Simulation summary

compound  system  method  remark  initial-state O 1s binding-energy shift (relative to its element's mean in the defect-free film) [eV]  initial-state O 1s binding-energy shift (relative to the same atom without the defect) [eV]
amorphous InGaZnO4 of low density (5.53 g/cm³)  O atom (neighbours Ga at 1.94 Å (which has 5 O), In at 2.08 Å (4 O), In at 2.19 Å (6 O); 3.5 Å from the defect) at an O vacancy (charge 0; the missing O was bonded to 2 In and 2 Ga; nearest metals Ga at 1.7 Å, In at 1.8 Å, In at 2.4 Å, Ga at 2.5 Å and In at 3.3 Å)  r²SCAN  not checked against measurements; a learned potential made the glass; with the core hole its sign may differ  -0.28  -0.61